GGA-PBE predicts that RuIrNiCu (No. 25) has a bulk modulus of 238 GPa.
DFT-LDA gives K2BiAsSnS6 (No. 143) a bulk modulus of 36 GPa.
MACE-MPA-0 (machine-learned potential) predicts that InAlO3 (No. 155) has a bulk modulus of 186 GPa.
GGA-PBEsol predicts that HfSnS2Se2 (No. 8) has a bulk modulus of 37 GPa.
MACE-MPA-0 (machine-learned potential) gives Ni6AsP2 (No. 174) a bulk modulus of 174 GPa.
GGA-PBE gives Cd3HgZn4Se8 (No. 160) a bulk modulus of 49 GPa.
PET-OMAD-S+D3(BJ) (machine-learned potential) gives InGaAlN3 (No. 4) a bulk modulus of 175 GPa.
Stillinger-Weber (force field) gives Cd2HgS2Se (P3m1) a bulk modulus of 61 GPa.